{"compound": "amorphous InGaZnO4", "system": "O atom (bonded to 1 In, 1 Ga and 2 Zn; 2.72 Å from the defect) at an O vacancy holding two H (charge +2; as one H on metal and a hydroxyl; the missing O was bonded to 1 In and 2 Ga; nearest metals Ga at 1.9 Å, Ga at 2.1 Å, In at 2.3 Å, Zn at 2.9 Å and Zn at 3.1 Å)", "method": "DFT-r2SCAN", "remark": "not checked against measurements; a learned potential made the glass; includes a lasting rearrangement of the glass; without the cell's charged background, about 0.2 eV higher per unit of positive charge; with the core hole its sign may differ", "initial-state O 1s binding-energy shift (relative to its element's mean in the defect-free film) [eV]": 0.40, "initial-state O 1s binding-energy shift (relative to the same atom without the defect) [eV]": 0.02}